Simulation summary

(111)-oriented bixbyite Y2O3 with a hydroxylated surface (bridging OH: 3.1 nm⁻²), band of the O-H stretch of OH bonded to three Y (6 modes per cell), cell covering 1.9 square nanometres | r2SCAN+rVV10 (remark: such values missed their lab check in r2SCAN+rVV10) | minimum harmonic wavenumber among the band's modes 3806 cm-1 | harmonic frequency ω of the band's highest-frequency mode 3812 cm-1
clean W(110), Mo(CO)6 adsorbed on a full inhibitor layer of 1,2,4-triazole (bound by triazole → C2H3N3*; 2.7 per nm²), cell footprint 1.48 nm² | rev-vdW-DF2//r2SCAN+rVV10 (remark: not checked against measurements) | E_ads of the molecule (negative = bound) -0.66 eV
AlN, V(Al) center, charge -3, atom: N with 3 Al at 1.78 to 1.80 Å, 2.1 Å from the defect | PBEsol ΔSCF on r2SCAN geometries (remark: such values missed their lab check) | ΔEB(N 1s) relative to the perfect crystal -2.95 eV
B2 OsSi, single-crystalline, specularity parameter p = 0, average over crystal orientations | r2SCAN + a Boltzmann size-effect model (remark: not checked against measurements; its bulk resistivity comes from a calculation that missed its lab check) | 295 K resistivity of a 5 nm-thick film 19.1 uOhm cm | 295 K resistivity of a 10 nm-thick film 12.6 uOhm cm | 295 K resistivity of a 20 nm-thick film 8.83 uOhm cm | 295 K resistivity of a 50 nm-thick film 6.27 uOhm cm
one Sn atom on free-standing monolayer 1T-HfSe2 with one Se vacancy in the upper face | rev-vdW-DF2 on r2SCAN+rVV10 geometries (remark: the same calculation in r2SCAN+rVV10 missed its lab check) | binding energy at the most stable site, relative to the free atom (positive = bound) 2.98 eV | energy at the top of the pass-through barrier, relative to the atom far from the sheet 0.00 eV | relative energy of the deepest site (zero: adatom on pristine sheet) -0.74 eV | energy of the penetration transition state referenced to the adatom on the pristine sheet 2.24 eV
single gas-phase pair of neutral K and Zr atoms, lowest state found, head-on (180° c.m. scattering), c.m. energies | scalar-relativistic CCSD(T) (remark: not checked against measurements) | r_min(E = 1000 eV) 0.558 Å
amorphous SiO2 with 4.1 OH per nm², surface O atom (bonded to Si, and to Hf of the adsorbate; 0.6 Å below the adsorbate-free surface's top heavy atom) beside reacted HfCp(NMe2)3 (turned into C11H24HfN3 (with H from the slab, on O)), coverage 0.69 per nm² | HSE06 ΔSCF on r2SCAN+rVV10 geometries (remark: its lab check passed, but had no case like this; one small patch, and a learned potential made the glass; the surface is metastable, as it has a lower form; other products may be lower) | EB(O 1s) (adsorbate-free surface E_vac = 0, calibrated to one experimental line) 536.26 eV | binding energy offset of the oxygen 1s photoemission peak from the substrate's own peak -1.91 eV
Si(100)-(2×1) slab fully H-capped at the dimers, one H per dimer atom, etch step (*Si)2Si(OH)2 + H2O(g) + NH3(g) → (*Si)Si(OH)3 + *SiH + NH3(g) (H2O breaking the Si-Si back bond, with NH3 as the proton's relay; once the site has reacted with 1 H2O), simulation cell with a 1.18 nm² cross-section parallel to the surface | HSE06-D3(BJ)//r2SCAN+rVV10 (remark: not checked against measurements) | combined adsorption energy of the two reactant molecules before reaction (negative = exothermic) -1.03 eV | net reaction energy including product desorption, relative to the separated reactants -0.65 eV | ΔE_rxn (separated reactants → separated products, most favourable site found) -0.73 eV | ΔE from separated reactants to adsorbed products, prior to desorption -1.18 eV | energy of the desorbed gaseous product relative to its adsorbed state 0.53 eV